We ran r²SCAN+rVV10 with HSE06 band edges on K2Pt(110) grown on rhombohedral Al2O3(01-12), lattice match 3 and found that its valence band offset Ev(K2Pt) − Ev(Al2O3) is 3.08 eV and its conduction band offset Ec(K2Pt) − Ec(Al2O3) is -3.29 eV. We ran r²SCAN+rVV10 with HSE06 band edges on NbO2(100) grown on MgF2(100) and found that its valence band offset Ev(NbO2) − Ev(MgF2) is 6.21 eV and its conduction band offset Ec(NbO2) − Ec(MgF2) is -1.90 eV.